First-principles data

HSE06+D3(BJ) predicts that WReS3Te (P3m1) has an electronic DOS in a window of about ±0.2 eV centered on the Fermi energy of 0.279 states/eV per atom, a G_VRH of 52.81 GPa, a Hill Young's modulus EH of 129.2 GPa, a c11 of 248.5 GPa, a c12 of 47.33 GPa and a c13 of 25.51 GPa.
DFT (LDA) gives MnSe2 (P63/mmc) (remark: not the ground state; doubtful) an electronic DOS in a window of about ±0.2 eV centered on the Fermi energy of 0.902 states/eV per atom.
DFT-PBEsol gives rhombohedral YNiAuZn (R3m, No. 160) (under biaxial strain of +0.75% in the (0001) plane) an electronic DOS in a window of about ±0.2 eV centered on the Fermi energy of 0.560 states/eV per atom, an average band velocity magnitude at EF of 5.339 10⁵ m/s, a strain energy of 1.109 meV/atom and a direction-averaged in-plane stress σip (positive for tension) of 1.214 GPa.
MS2 predicts that AlB2-type YSi2 has an electronic DOS in a window of about ±0.2 eV centered on the Fermi energy of 0.578 states/eV per atom and an average band velocity magnitude at EF of 7.074 10⁵ m/s.